Calculated properties

Q: What does PET-MAD-S 1.6 (machine-learned potential) give for trigonal Ga2AlN2As (space group #156) (at 6 GPa)?
A: The average volume per atom is 14 Å3/atom.

Task: estimate the HSE06 result for tetragonal Ti2Co (space group #139) (at 8 GPa).
Answer: lowest q = 0 optical phonon frequency ν_opt (minus sign if imaginary) 243.9 cm^-1

Q: What does r2SCAN give for orthorhombic WCo (space group #51) (+1.5% biaxial strain in the (001) plane, other dimensions held)?
A: The lowest q = 0 optical phonon frequency ν_opt (minus sign if imaginary) is 60.57 cm^-1.

Task: estimate the TM result for tetragonal CrNi4 (space group #87).
Answer: calculated band gap E_g 0.0 eV

Q: What does r2SCAN give for behierite (BTaO4) (remark: without LO-TO splitting)?
A: The highest Γ-point phonon frequency is 1004 cm^-1.

Task: estimate the PBEsol result for hexagonal Na2SeS (space group #186).
Answer: harmonic mean of the directional hole effective masses 0.655 m₀, isotropic shear modulus μ (Hill approximation) 13.38 GPa, Hill-averaged Young's modulus 34.15 GPa, highest phonon frequency at q = 0 for the cell used in the calculation 343.1 cm^-1, excess enthalpy over a mechanical mixture of P63/mmc NaSe and P63/mmc NaS 10.84 meV/atom and isotropic Poisson ratio (VRH) 0.276

Task: estimate the PET-OMAD-S (machine-learned potential) result for hexagonal Ta3CN2 (space group #189).
Answer: ΔE_f -1.1 eV atom⁻¹

Task: estimate the r2SCAN result for Y2CuNi (space group P4/mmm).
Answer: calculated band gap E_g 0.0 eV